Simulation summary

Crystal  Case  Theory  Remark  Result
Si(111) surface with each topmost Si atom bonded to one H atom  etch step (*Si)SiH2(OH) + H2O(g) → *SiH + SiH2(OH)2(g) (H2O breaking the last Si-Si back bond), 1.15 nm² cell  transition-state theory on RPBE//r²SCAN+rVV10  r2SCAN+rVV10 missed its lab check on barriers  decadic logarithm of the barrier-crossing frequency per vacant site in s⁻¹ from the gas at 1 Torr and 25 °C -20.7; decadic logarithm of the barrier-crossing frequency per vacant site in s⁻¹ from the gas at 1 Torr and 250 °C -10.8; decadic logarithm of the barrier-crossing frequency per vacant site in s⁻¹ from the gas at 1 Torr and 600 °C -5.5
amorphous SiO2 with 4.1 OH per nm²  etch step (*O)SiF3 + H2O(g) → *OH + SiF3(OH)(g) (H2O breaking the last Si-O back bond; once the site has reacted with 2 HF), at a site where one Si atom starts bonded to F at 1.56, F at 1.57, F at 1.57, O at 1.60 Å, 1.45 nm² cell  transition-state theory on HSE06-D3(BJ)//r²SCAN+rVV10  r2SCAN+rVV10 missed its lab check on barriers; one patch of a glass that a learned potential made; one site of one small amorphous model; the surface is metastable, as it has a lower form  common logarithm of the reaction frequency per free site in s⁻¹ at 25 °C, gas supplied at 1 Torr -9.5; common logarithm of the reaction frequency per free site in s⁻¹ at 250 °C, gas supplied at 1 Torr -5.0; common logarithm of the reaction frequency per free site in s⁻¹ at 600 °C, gas supplied at 1 Torr -2.5; log10 of the rate coefficient in s⁻¹ for crossing the activation barrier from the adsorbed state, 25 °C -4.6; log10 of the rate coefficient in s⁻¹ for crossing the activation barrier from the adsorbed state, 250 °C 2.8; log10 of the rate coefficient in s⁻¹ for crossing the activation barrier from the adsorbed state, 600 °C 6.8
otherwise H-passivated Si(001)-2×1 surface  reaction SnH4(g) → SnH3* + H* (dissociative adsorption) at the two atoms of one dimer (bare Ge and bare Ge), 2.36 nm² cell  transition-state theory on HSE06-D3(BJ)//r²SCAN+rVV10  r2SCAN+rVV10 missed its lab check on barriers  log10 of the number of barrier crossings per second per free site from the gas at 1 Torr, 800 °C 4.4; log10 of the number of barrier crossings per second per free site from the gas at 1 Torr, 1000 °C 4.1; lg(k/s⁻¹), adsorbed state → TS, at 400 °C 11.1; lg(k/s⁻¹), adsorbed state → TS, at 600 °C 11.4; lg(k/s⁻¹), adsorbed state → TS, at 800 °C 11.5; lg(k/s⁻¹), adsorbed state → TS, at 1000 °C 11.6